Simulation summary

| compound | space group | system | method | density of states within about 0.2 eV of the Fermi level [states/eV per atom] |
|---|---|---|---|---|
| TaMo₅ | P2/m, no. 10 | +2% strain applied along the [100] axis | AM05 | 0.513 |